DFT-r2SCAN predicts that AgSi2Sr [Cmcm] has an enthalpy of formation of -0.4 eV/atom.
DFT-r2SCAN predicts that MgAu4Al [C2/m] has an enthalpy of formation of -0.4 eV/atom.
DFT-r2SCAN predicts that Y2ScIn [P21/m] has an enthalpy of formation of -0.3 eV/atom.
r2SCAN+rVV10 predicts that C7H12ClCuN5O6 [P-1] has an enthalpy of formation of -0.5 eV/atom.
DFT-r2SCAN gives In2MgPt3 [P2/m] an enthalpy of formation of -0.6 eV/atom.
DFT-r2SCAN predicts that MgNiSc4 [F-43m] has an enthalpy of formation of -0.2 eV/atom.
DFT-r2SCAN gives LaTh2PuS4 [P2/m] an enthalpy of formation of -2.2 eV/atom.
r2SCAN+rVV10 gives Br3Hg2I [Pmm2] an enthalpy of formation of -0.5 eV/atom.
DFT-r2SCAN predicts that Cu2MnGeTe2S2 [Fmm2] has an enthalpy of formation of -0.4 eV/atom.
DFT-r2SCAN predicts that Au4CuScZn2 [R-3m] has an enthalpy of formation of -0.4 eV/atom.
DFT-r2SCAN gives AgHf2Zr [P4/mmm] an enthalpy of formation of 0.0 eV/atom.
DFT-r2SCAN gives Al2PdTi3 [Cmmm] an enthalpy of formation of -0.5 eV/atom.
DFT-r2SCAN predicts that Ti3Mo [Immm] has an enthalpy of formation of 0.0 eV/atom.
r2SCAN+rVV10 gives LiSr2CeTe4 [P2/m] an enthalpy of formation of -1.7 eV/atom.
DFT-r2SCAN gives Y2NiAuC [P4/mmm] an enthalpy of formation of -0.6 eV/atom.
DFT-r2SCAN predicts that Cu2LaMg2 [C2/m] has an enthalpy of formation of -0.2 eV/atom.
r2SCAN+rVV10 gives C11H10BrNO2 [P21] an enthalpy of formation of -0.2 eV/atom.
DFT-r2SCAN gives Al7CuLa2 [P-4m2] an enthalpy of formation of -0.4 eV/atom.
DFT-r2SCAN gives Ag5Cu2La4 [P2/m] an enthalpy of formation of -0.2 eV/atom.
DFT-r2SCAN predicts that F4NdRb [Pnma] has an enthalpy of formation of -4.0 eV/atom.
DFT-r2SCAN gives Au4In3Y [R-3m] an enthalpy of formation of -0.5 eV/atom.
r2SCAN+rVV10 gives I8Tl2Zr [C2/m] an enthalpy of formation of -0.7 eV/atom.
r2SCAN+rVV10 gives Ac2PrRb3Se6 [C2/m] an enthalpy of formation of -2.1 eV/atom.
DFT-r2SCAN gives Hg2Rh [P4/mmm] an enthalpy of formation of -0.1 eV/atom. In experiments on Hg2Rh (P4/mmm), the formation enthalpy is -13.6 kcal/mol, or -0.197 eV/atom (vapour pressure).
r2SCAN+rVV10 predicts that GeScTe3 [P21/m] has an enthalpy of formation of -0.6 eV/atom.
DFT-r2SCAN gives Fe2Ge2Np [C2/m] an enthalpy of formation of -0.3 eV/atom.
DFT-r2SCAN gives Sr2AgCuS2F2 [P-4m2] an enthalpy of formation of -2.3 eV/atom.
r2SCAN+U gives Cu2F9NiTl3 [P-3m1] an enthalpy of formation of -2.0 eV/atom.
DFT-r2SCAN predicts that CsO4SrTa [P21/m] has an enthalpy of formation of -2.9 eV/atom.
r2SCAN+U predicts that Mg3Ni5O8 [R-3m] has an enthalpy of formation of -1.9 eV/atom.
DFT-r2SCAN gives Cr2Pt8V [Immm] an enthalpy of formation of -0.3 eV/atom.
DFT-r2SCAN predicts that GeP3Se4Y8 [R-3m] has an enthalpy of formation of -1.9 eV/atom.